Calculated properties

Crystal; Symmetry; System; Functional; Remark; Relaxed ΔW_sep per S atom (bulk-to-surface E_seg, negative if embrittling) [eV]; Relative change in relaxed cleavage energy compared with the pristine crystal [%]
rhodium (Rh); No. 225; brittle cleavage along a (111) sheet of S solutes occupying Rh lattice sites, 4.0 S per nm² or 1 per 4 primitive cells of the plane, neutral cell, cut between atomic planes 2.19 Å apart; r2SCAN meta-GGA; "this method missed its lab check; r2SCAN probably overstates the clean faces' magnetism"; -1.69; -23.9